First-principles data

Compound; Symmetry; Method; Result
EuI₄Mn; P2/m; r2SCAN+U+rVV10; largest sphere-integrated spin magnetisation 6.91 μB
Ni₃O₈Pa₂; C2/m; r2SCAN+U; largest sphere-integrated spin magnetisation 1.70 μB
V4AsPN2; P-6m2; r²SCAN; "largest sphere-integrated spin magnetisation 1.07 μB; ΔE (lowest non-altermagnetic order minus lowest altermagnetic order) -24 meV per magnetic atom"
CoNi₃Si₄Zr₂; P4̄m2; r²SCAN; largest sphere-integrated spin magnetisation 1.05 μB
Ta5Fe6Al; Immm; r²SCAN; "largest sphere-integrated spin magnetisation 1.58 μB; ΔE (lowest non-altermagnetic order minus lowest altermagnetic order) -61 meV per magnetic atom"
CrLi₄O₁₂SbW₂; P1; r2SCAN+U; largest sphere-integrated spin magnetisation 2.37 μB
K₂Np₂PaSe₆; C2/m; r2SCAN+rVV10; largest sphere-integrated spin magnetisation 3.70 μB
Cl₈H₂KOs; P1̄; r2SCAN+rVV10; largest sphere-integrated spin magnetisation 1.60 μB